Computed values

We ran r2SCAN+rVV10 on B(OiPr)3 adsorbed on α-cristobalite SiO2(101) with 4.9 single silanols per nm² (coverage 0.61 × 10¹⁴ cm⁻², molecular state) and found that its shortest hydrogen bond (O-H···O, from the surface's H to the acceptor) is 1.76 Å and its largest change in C-O bond length on adsorption is 0.028 Å. When tBuCOOH adsorbed on hydroxylated α-Al2O3(0001), with 15.3 bridging OH per nm² (coverage 0.73 × 10¹⁴ cm⁻², molecular state) is calculated with r2SCAN+rVV10, the shortest hydrogen bond (O-H···O, from the adsorbate's H to the acceptor) is 1.48 Å, the largest change in O-H bond length on adsorption is 0.076 Å and the largest change in C-O bond length on adsorption is -0.041 Å. We ran r2SCAN+rVV10 on SiH3(NiPr2) adsorption on OH- and H-covered Si(100)-2×1, one OH and one H per dimer, all OH on the same side of the row (coverage 0.85 × 10¹⁴ cm⁻², molecular state) and found that its shortest hydrogen bond (O-H···N, from the surface's H to the acceptor) is 1.77 Å, its largest change in Si-N bond length on adsorption is 0.032 Å and its largest change in C-N bond length on adsorption is 0.023 Å. When imidazole adsorbed on amorphous Si3N4 with 4.3 NH2 and 4.3 NH per nm² (coverage 0.86 × 10¹⁴ cm⁻², molecular state) is calculated with r2SCAN+rVV10 (remark: one small patch, and a learned potential made the glass; the surface is metastable, as it has a lower form), the shortest hydrogen bond (N-H···N, from the adsorbate's H to the acceptor) is 2.04 Å, the largest change in N-H bond length on adsorption is 0.021 Å and the largest change in C-N bond length on adsorption is 0.012 Å. We ran r2SCAN+rVV10 on BuNH2 adsorbed on 4H-SiC(0001), with one OH on each top Si atom (coverage 1.02 × 10¹⁴ cm⁻², molecular state) (remark: an idealized termination) and found that its shortest hydrogen bond (O-H···N, from the surface's H to the acceptor) is 1.55 Å. We ran r2SCAN+rVV10 on Cl2-adsorbed hydroxylated anatase TiO2 (001) surface, 4.7 terminal OH groups/nm² (coverage 0.78 × 10¹⁴ cm⁻², molecular state) (remark: the real surface's reconstruction is left out) and found that its shortest hydrogen bond (O-H···Cl, from the surface's H to the acceptor) is 2.39 Å and its largest change in Cl-Cl bond length on adsorption is 0.042 Å. When HBr on O-terminated TiN(111), with a full O layer occupying the next N layer's sites (coverage 1.08 × 10¹⁴ cm⁻², molecular state) is calculated with r2SCAN+rVV10 (remark: an idealized termination), the shortest hydrogen bond (Br-H···O, from the adsorbate's H to the acceptor) is 2.05 Å and the largest change in Br-H bond length on adsorption is 0.009 Å. When NH3 adsorption on Si0.5Ge0.5(100), each dimer OH-terminated at Si and H-terminated at Ge, in an alternating (zigzag) arrangement along the row (coverage 0.82 × 10¹⁴ cm⁻², molecular state) is calculated with r2SCAN+rVV10 (remark: one random arrangement of the alloy), the shortest hydrogen bond (O-H···N, from the surface's H to the acceptor) is 1.67 Å and the largest change in N-H bond length on adsorption is 0.005 Å. We ran r2SCAN+rVV10 on H2O2 on an unsupported h-BN monolayer (coverage 0.74 × 10¹⁴ cm⁻², molecular state) and found that its shortest hydrogen bond (O-H···N, from the adsorbate's H to the acceptor) is 2.17 Å, its largest change in O-H bond length on adsorption is 0.006 Å and its largest change in O-O bond length on adsorption is 0.000 Å. When Si2Cl6 on rutile-phase SnO2(110) bearing 4.7 singly coordinated OH and 4.7 bridging OH per nm² (coverage 0.78 × 10¹⁴ cm⁻², molecular state) is calculated with r2SCAN+rVV10 (remark: at best metastable, as a reacted form is lower in r2SCAN+rVV10), the shortest hydrogen bond (O-H···Cl, from the surface's H to the acceptor) is 2.54 Å, the largest change in Si-Si bond length on adsorption is 0.036 Å and the largest change in Si-Cl bond length on adsorption is 0.006 Å. When GaAs(110) with one OH on each top Ga and one H on each top As, with adsorbed H2O (coverage 0.74 × 10¹⁴ cm⁻², molecular state) is calculated with r2SCAN+rVV10 (remark: the surface is metastable, as it has a lower form; at best metastable, as a reacted form is lower in r2SCAN+rVV10), the shortest hydrogen bond (O-H···O, from the adsorbate's H to the acceptor) is 1.68 Å and the largest change in O-H bond length on adsorption is 0.028 Å. We ran r2SCAN+rVV10 on SiMe3Cl adsorbed on amorphous Si2N2O with 1.7 NH2, 3.4 OH and 3.4 NH per nm² (coverage 0.85 × 10¹⁴ cm⁻², molecular state) (remark: one small patch, and a learned potential made the glass; the surface is metastable, as it has a lower form) and found that its shortest hydrogen bond (O-H···Cl, from the surface's H to the acceptor) is 2.47 Å and its largest change in Si-Cl bond length on adsorption is 0.031 Å.